With r²SCAN, we obtain for Al$_{2}$Si$_{2}$O$_{7}$ (space group C2/c) (temperature: 300) a largest principal value of the r2SCAN BTE lattice thermal conductivity tensor at room temperature of 23.62 W/(m K), a r2SCAN-BTE orientationally averaged lattice thermal conductivity at room temperature in the isotopically pure limit of 21.39 W/(m K), a proportion of heat-carrying phonon scattering due to four-phonon interactions in an r2SCAN BTE calculation at room temperature of 6.9 %, a phonon MFP at 50% of cumulative κ$_{L}$ at room temperature from the Boltzmann transport equation with r2SCAN of 131.6 nm, a lattice contribution to the thermal conductivity along a at room temperature (Boltzmann transport, r2SCAN functional) of 20.53 W/(m K) and a phonon thermal conductivity along b at room temperature from r²SCAN Boltzmann transport calculations of 19.86 W/(m K).

Calculations on Na$_{2}$LiTaNb$_{2}$O$_{6}$ (space group P3m1) (temperature: 300) with r²SCAN yield a largest principal value of the r2SCAN BTE lattice thermal conductivity tensor at room temperature of 32.39 W/(m K), a r2SCAN-BTE orientationally averaged lattice thermal conductivity at room temperature in the isotopically pure limit of 22.68 W/(m K), a proportion of heat-carrying phonon scattering due to four-phonon interactions in an r2SCAN BTE calculation at room temperature of 8.1 %, a phonon MFP at 50% of cumulative κ$_{L}$ at room temperature from the Boltzmann transport equation with r2SCAN of 43.8 nm, a lattice contribution to the thermal conductivity along a at room temperature (Boltzmann transport, r2SCAN functional) of 32.39 W/(m K) and a phonon thermal conductivity along b at room temperature from r²SCAN Boltzmann transport calculations of 32.39 W/(m K).

With r²SCAN, we obtain for ZnGeTeO$_{6}$ (space group P312) a largest principal value of the r2SCAN BTE lattice thermal conductivity tensor at room temperature of 8.81 W/(m K) and a r2SCAN lattice thermal conductivity to linear CTE ratio κ$_{L}$/α at room temperature of 0.86 MW/m.

With r²SCAN, we obtain for Cs$_{2}$Pb$_{2}$O$_{3}$ (space group I2$_{1}$3) (temperature: 300) a largest principal value of the r2SCAN BTE lattice thermal conductivity tensor at room temperature of 0.83 W/(m K), a r2SCAN-BTE orientationally averaged lattice thermal conductivity at room temperature in the isotopically pure limit of 0.83 W/(m K), a proportion of heat-carrying phonon scattering due to four-phonon interactions in an r2SCAN BTE calculation at room temperature of 15.2 %, a phonon MFP at 50% of cumulative κ$_{L}$ at room temperature from the Boltzmann transport equation with r2SCAN of 23.1 nm, a lattice contribution to the thermal conductivity along a at room temperature (Boltzmann transport, r2SCAN functional) of 0.83 W/(m K) and a phonon thermal conductivity along b at room temperature from r²SCAN Boltzmann transport calculations of 0.83 W/(m K).

With r²SCAN, we obtain for CaLu2O4 (space group Pnma) a largest principal value of the r2SCAN BTE lattice thermal conductivity tensor at room temperature of 5.08 W/(m K).

With r²SCAN, we obtain for CaGe$_{2}$O$_{5}$ (space group Pbam) a largest principal value of the r2SCAN BTE lattice thermal conductivity tensor at room temperature of 11.96 W/(m K) and a r2SCAN lattice thermal conductivity to linear CTE ratio κ$_{L}$/α at room temperature of 1.48 MW/m.

With r²SCAN, we obtain for ZnBe7O8 (space group P-4m2) (temperature: 300) a largest principal value of the r2SCAN BTE lattice thermal conductivity tensor at room temperature of 113.26 W/(m K), a r2SCAN-BTE orientationally averaged lattice thermal conductivity at room temperature in the isotopically pure limit of 85.21 W/(m K), a proportion of heat-carrying phonon scattering due to four-phonon interactions in an r2SCAN BTE calculation at room temperature of 4.5 %, a phonon MFP at 50% of cumulative κ$_{L}$ at room temperature from the Boltzmann transport equation with r2SCAN of 50.8 nm, a lattice contribution to the thermal conductivity along a at room temperature (Boltzmann transport, r2SCAN functional) of 113.26 W/(m K) and a phonon thermal conductivity along b at room temperature from r²SCAN Boltzmann transport calculations of 113.26 W/(m K).

With r²SCAN, we obtain for Be$_{2}$GeO$_{4}$ (space group Pnma) (temperature: 300) a largest principal value of the r2SCAN BTE lattice thermal conductivity tensor at room temperature of 55.55 W/(m K), a r2SCAN-BTE orientationally averaged lattice thermal conductivity at room temperature in the isotopically pure limit of 47.44 W/(m K), a proportion of heat-carrying phonon scattering due to four-phonon interactions in an r2SCAN BTE calculation at room temperature of 1.9 %, a phonon MFP at 50% of cumulative κ$_{L}$ at room temperature from the Boltzmann transport equation with r2SCAN of 150.0 nm, a lattice contribution to the thermal conductivity along a at room temperature (Boltzmann transport, r2SCAN functional) of 55.55 W/(m K) and a phonon thermal conductivity along b at room temperature from r²SCAN Boltzmann transport calculations of 40.30 W/(m K).

With r²SCAN, we obtain for HoScS$_{3}$ (space group Pnma) a largest principal value of the r2SCAN BTE lattice thermal conductivity tensor at room temperature of 2.27 W/(m K).

Calculations on Sc$_{4}$Zr$_{3}$O$_{12}$ (space group R3) (temperature: 300) with r²SCAN yield a largest principal value of the r2SCAN BTE lattice thermal conductivity tensor at room temperature of 4.26 W/(m K), a r2SCAN-BTE orientationally averaged lattice thermal conductivity at room temperature in the isotopically pure limit of 3.65 W/(m K), a proportion of heat-carrying phonon scattering due to four-phonon interactions in an r2SCAN BTE calculation at room temperature of 13.3 %, a phonon MFP at 50% of cumulative κ$_{L}$ at room temperature from the Boltzmann transport equation with r2SCAN of 36.5 nm, a lattice contribution to the thermal conductivity along a at room temperature (Boltzmann transport, r2SCAN functional) of 3.33 W/(m K) and a phonon thermal conductivity along b at room temperature from r²SCAN Boltzmann transport calculations of 3.33 W/(m K).

Calculations on Mg$_{7}$Ge$_{2}$Bi$_{2}$ (space group R$\bar{3}$m) with r²SCAN yield a largest principal value of the r2SCAN BTE lattice thermal conductivity tensor at room temperature of 2.13 W/(m K).

With r2SCAN+rVV10, we obtain for Rb2SnTe4 (space group P21/m) a largest principal value of the r2SCAN BTE lattice thermal conductivity tensor at room temperature of 0.43 W/(m K).